Calculated properties

With PBEsol on r²SCAN geometries, we obtain for one impact of a neutral 5 eV F atom on reconstructed F-terminated a-SiO2 surface (incident along the normal, on a line that passes 0.56 Å from F 1.4 Å below the top and 0.92 Å from Si 2.3 Å below the top, slab at 0 K, at the moment of the greatest force on the projectile) (remark: not checked against measurements; one trajectory, not a mean; a learned potential made the glass) a potential energy (relative to the slab at rest and the projectile far away) of 1.80 eV. With r²SCAN, we obtain for one impact of a neutral 15 eV Ar atom on amorphous InGaZnO4 with no surface termination (incident along the normal, on a line that passes 0.86 Å from O 2.0 Å below the top and 1.02 Å from Zn 2.0 Å below the top, slab at 0 K, at the moment of the greatest force on the projectile) (remark: not checked against measurements; one trajectory, not a mean; a learned potential made the glass) a potential energy (relative to the slab at rest and the projectile far away) of 9.22 eV. With r²SCAN, we obtain for one impact of a neutral 25 eV Xe atom on Si(100)-(2×1), with one F on each dimer atom (incident along the normal, aimed at a point 0.1 Å from the highest Si atom, on a line that passes 0.59 Å from F 1.5 Å above the top and 0.10 Å from Si at the top, slab at 0 K, at the moment of the greatest force on the projectile) (remark: not checked against measurements; one trajectory, not a mean) a potential energy (relative to the slab at rest and the projectile far away) of 4.33 eV. Calculations on one impact of a neutral 50 eV Ar atom on pristine Mo(110) (incident along the normal, on a line that passes 1.56 Å from Mo at the top and 1.68 Å from Mo at the top, slab at 0 K, at the moment of the greatest force on the projectile) with r²SCAN+rVV10 on r²SCAN geometries (remark: not checked against measurements; one trajectory, not a mean) yield a potential energy (relative to the slab at rest and the projectile far away) of 28.99 eV. With r²SCAN, we obtain for one impact of a neutral 25 eV Ar atom on hydroxylated monoclinic HfO2(-111), with 2.3 terminal OH, 2.3 bridging OH and 2.3 H2O per nm² (incident along the normal, aimed at a point 0.1 Å from the highest Hf atom, on a line that passes 1.78 Å from O 1.0 Å below the top and 0.10 Å from Hf 2.1 Å below the top, slab at 0 K, at the moment of the greatest force on the projectile) (remark: not checked against measurements; one trajectory, not a mean) a potential energy (relative to the slab at rest and the projectile far away) of 20.11 eV. With r²SCAN, we obtain for one impact of a neutral 15 eV Ar atom on initially bare W(110), after adding 14.2 O per nm² (incident along the normal, aimed at a point 0.1 Å from the middle of the widest gap between the top atoms, on a line that passes 1.47 Å from O 1.2 Å above the top and 1.59 Å from O 1.2 Å above the top, slab at 0 K, at the moment of the greatest force on the projectile) (remark: not checked against measurements; one trajectory, not a mean) a potential energy (relative to the slab at rest and the projectile far away) of 10.90 eV. Calculations on one impact of a neutral 5 eV H atom on rearranged form of bare β-Si3N4(0001) (incident along the normal, on a line that passes 1.78 Å from N 0.8 Å below the top and 0.46 Å from Si 1.9 Å below the top, slab at 0 K, at the moment of the greatest force on the projectile) with r²SCAN+rVV10 on r²SCAN geometries (remark: not checked against measurements; one trajectory, not a mean) yield a potential energy (relative to the slab at rest and the projectile far away) of 4.12 eV. Calculations on one impact of a neutral 25 eV O atom on pristine Ru(0001) (incident along the normal, aimed at a point 0.1 Å from the highest Ru atom, on a line that passes 0.10 Å from Ru at the top and 1.48 Å from Ru 2.0 Å below the top, slab at 0 K, at the moment of the greatest force on the projectile) with RPBE on r²SCAN geometries (remark: not checked against measurements; the pseudopotentials make the closest collision's repulsion too high; one trajectory, not a mean) yield a potential energy (relative to the slab at rest and the projectile far away) of 22.73 eV.